non-crystalline In-Zn oxide of metal composition In:Zn = 2:1, Zn atom (bonded to 4 O; 3.57 Å from the defect) at an O vacancy (charge 0; the missing O was bonded to 3 In; nearest metals In at 1.6 Å, In at 2.0 Å, In at 2.1 Å, Zn at 3.6 Å and Zn at 3.6 Å) | HSE06 on r²SCAN geometries (remark: such values missed their lab check; a learned potential made the glass; the sign means little, as η is near 1) | ⁶⁷Zn NMR quadrupolar coupling parameter C_Q: -20.6 MHz
non-crystalline Ga-Zn oxide of metal composition Ga:Zn = 1:2, Zn atom (bonded to 4 O at 1.91 to 2.37 Å), no defects, quench #3 | r²SCAN with semicore states (remark: such values missed their lab check; a learned potential made the glass) | ⁶⁷Zn NMR quadrupolar coupling parameter C_Q: 41.4 MHz
non-crystalline Ga-Zn oxide of metal composition Ga:Zn = 2:1, Zn atom (bonded to 4 O; 3.82 Å from the defect) at interstitial H (charge +1; as a hydroxyl; nearest metals Zn at 2.3 Å, Ga at 2.4 Å, Zn at 2.5 Å, Ga at 2.7 Å and Ga at 3.2 Å) | DFT-r2SCAN (remark: such values missed their lab check; a learned potential made the glass; includes a lasting rearrangement of the glass) | ⁶⁷Zn NMR quadrupolar coupling parameter C_Q: 22.8 MHz | electric-field-gradient (EFG) asymmetry η: 0.39
amorphous oxide with a metal composition of In:Ga:Zn = 2:1:2, Zn atom (bonded to 4 O; 2.42 Å from the defect) at interstitial H (charge -1; as H on metal; nearest metals In at 1.8 Å, In at 2.0 Å, Zn at 2.4 Å, Zn at 2.7 Å and In at 3.2 Å) | LAK on r²SCAN geometries (remark: such values missed their lab check; a learned potential made the glass; usually not the lowest form at this charge) | ⁶⁷Zn NMR quadrupolar coupling parameter C_Q: -16.4 MHz
non-crystalline In-Zn oxide of metal composition In:Zn = 1:5, Zn atom (bonded to 4 O; 3.06 Å from the defect) at an O vacancy (charge +2; the missing O was bonded to 4 Zn; nearest metals Zn at 2.1 Å, Zn at 2.4 Å, Zn at 2.5 Å, Zn at 3.1 Å and Zn at 3.2 Å) | HSE06 on r²SCAN geometries (remark: such values missed their lab check; a learned potential made the glass; includes a lasting rearrangement of the glass) | ⁶⁷Zn NMR quadrupolar coupling parameter C_Q: 24.4 MHz
amorphous In-Ga-Zn oxide (In:Ga:Zn = 1:3:6), Zn atom (bonded to 4 O at 1.88 to 2.13 Å), defect-free, quenched sample 6 | r²SCAN with semicore states (remark: such values missed their lab check; a learned potential made the glass) | ⁶⁷Zn NMR quadrupolar coupling parameter C_Q: 31.8 MHz
non-crystalline Ga-Zn oxide of metal composition Ga:Zn = 1:1, Zn atom (bonded to 4 O; 3.18 Å from the defect) at interstitial H (charge -1; as H on metal; nearest metals Zn at 1.7 Å, Ga at 1.8 Å, Zn at 3.1 Å, Zn at 3.2 Å and Ga at 3.2 Å) | HSE06 on r²SCAN geometries (remark: such values missed their lab check; a learned potential made the glass; usually not the lowest form at this charge; the sign means little, as η is near 1) | ⁶⁷Zn NMR quadrupolar coupling parameter C_Q: 20.1 MHz
non-crystalline In-Zn oxide of metal composition In:Zn = 1:2, Zn atom (bonded to 4 O; 2.13 Å from the defect) at an O vacancy (charge +2; the missing O was bonded to 5 Zn; nearest metals Zn at 2.0 Å, Zn at 2.1 Å, Zn at 2.1 Å, Zn at 2.5 Å and Zn at 2.5 Å) | LAK on r²SCAN geometries (remark: such values missed their lab check; a learned potential made the glass; includes a lasting rearrangement of the glass) | ⁶⁷Zn NMR quadrupolar coupling parameter C_Q: 29.5 MHz
non-crystalline In-Zn oxide of metal composition In:Zn = 1:3, Zn atom (bonded to 4 O at 1.95 to 2.16 Å), no defects, quench #5 | LAK on r²SCAN geometries (remark: such values missed their lab check; a learned potential made the glass) | ⁶⁷Zn NMR quadrupolar coupling parameter C_Q: 26.5 MHz
non-crystalline Ga-Zn oxide of metal composition Ga:Zn = 1:5, Zn atom (with a share of the trapped electrons; neighbours O at 1.95, 1.97 and 2.06 Å; nearest metal Zn at 2.52 Å; 4.14 Å from the defect) at interstitial H (charge -1; as a hydroxyl; nearest metals Zn at 2.3 Å, Zn at 2.4 Å, Zn at 2.6 Å, Ga at 2.6 Å and Zn at 2.6 Å) | DFT-r2SCAN (remark: such values missed their lab check; a learned potential made the glass; metals trap two of the electrons, and in HSE06 such forms are almost never as stable as charge +1; includes a lasting rearrangement of the glass) | ⁶⁷Zn NMR quadrupolar coupling parameter C_Q: 15.1 MHz | electric-field-gradient (EFG) asymmetry η: 0.74
low-density amorphous InGaZnO4 (4.75 g/cm³), Zn atom (bonded to 4 O; 3.65 Å from the defect) at an O vacancy (charge +2; the missing O was bonded to 3 In and 1 Ga; nearest metals In at 2.0 Å, In at 2.2 Å, Ga at 2.4 Å, In at 2.8 Å and Zn at 3.6 Å) | HSE06 on r²SCAN geometries (remark: such values missed their lab check; a learned potential made the glass; includes a lasting rearrangement of the glass) | ⁶⁷Zn NMR quadrupolar coupling parameter C_Q: 28.6 MHz
amorphous oxide with a metal composition of In:Ga:Zn = 1:2:1, Zn atom (bonded to 4 O; 2.33 Å from the defect) at interstitial H (charge -1; as a hydroxyl; nearest metals Zn at 2.3 Å, Zn at 2.4 Å, Ga at 2.6 Å, Zn at 2.8 Å and Ga at 3.1 Å) | LAK on r²SCAN geometries (remark: such values missed their lab check; a learned potential made the glass; metals trap two of the electrons, and in HSE06 such forms are almost never as stable as charge +1) | ⁶⁷Zn NMR quadrupolar coupling parameter C_Q: 27.7 MHz
amorphous oxide with a metal composition of In:Ga:Zn = 5:1:6, Zn atom (bonded to 4 O at 1.91 to 2.01 Å) (the higher in coupling of 2 such), no defects, quench #7 | r²SCAN with semicore states (remark: such values missed their lab check; a learned potential made the glass) | ⁶⁷Zn NMR quadrupolar coupling parameter C_Q: 22.3 MHz
amorphous oxide with a metal composition of In:Ga:Zn = 3:1:1, Zn atom (bonded to 4 O; 3.38 Å from the defect) at an O vacancy (charge +2; the missing O was bonded to 2 In and 1 Ga; nearest metals Ga at 1.7 Å, In at 2.1 Å, In at 2.3 Å, In at 3.2 Å and Ga at 3.3 Å) | LAK on r²SCAN geometries (remark: such values missed their lab check; a learned potential made the glass) | ⁶⁷Zn NMR quadrupolar coupling parameter C_Q: 22.4 MHz
amorphous In-Ga-Zn oxide (In:Ga:Zn = 1:3:2), Zn atom (with a share of the trapped electrons; neighbours O at 1.94 and 1.98 Å; nearest metal Zn at 2.43 Å; 3.74 Å from the defect) at an O vacancy holding one H (charge -1; as H on metal; the missing O was bonded to 2 Ga and 2 Zn; nearest metals Ga at 1.8 Å, Zn at 2.2 Å, Ga at 2.4 Å, Zn at 3.3 Å and Ga at 3.6 Å) | LAK on r²SCAN geometries (remark: such values missed their lab check; a learned potential made the glass; metals trap two of the electrons, and in HSE06 such forms are almost never as stable as charge +1) | ⁶⁷Zn NMR quadrupolar coupling parameter C_Q: 44.6 MHz | electric-field-gradient (EFG) asymmetry η: 0.30
amorphous oxide with a metal composition of In:Ga:Zn = 2:1:3, Zn atom (bonded to 4 O; 2.51 Å from the defect) at an O vacancy holding two H (charge +2; as one H on metal and a hydroxyl; the missing O was bonded to 2 In and 2 Zn; nearest metals In at 2.1 Å, In at 2.2 Å, Zn at 2.6 Å, Zn at 3.1 Å and Zn at 3.2 Å) | LAK on r²SCAN geometries (remark: such values missed their lab check; a learned potential made the glass) | ⁶⁷Zn NMR quadrupolar coupling parameter C_Q: 23.5 MHz